Computed values

When 2H-silicon carbide (space group P6₃mc) (temperature: 300, grain: 20) is calculated with r²SCAN+rVV10, the lattice thermal conductivity along c at 300 K by the Boltzmann equation in r2SCAN is 439.67 W/(m K). Experimentally, SiC (6H, P63mc) has a thermal conductivity of 273 W/(m K) (single crystal, along c, 300 K, semi-insulating). When CsBi (space group P21/c) (temperature: 300) is calculated with r²SCAN+rVV10, the lattice thermal conductivity along c at 300 K by the Boltzmann equation in r2SCAN is 0.26 W/(m K). We ran r²SCAN+rVV10 on wurtzite BeSe (space group P63mc) (temperature: 300) and found that its lattice thermal conductivity along c at 300 K by the Boltzmann equation in r2SCAN is 83.93 W/(m K). When Cd4GeTeS5 (space group Cc) (temperature: 300) is calculated with DFT (r2SCAN), the lattice thermal conductivity along c at 300 K by the Boltzmann equation in r2SCAN is 1.76 W/(m K).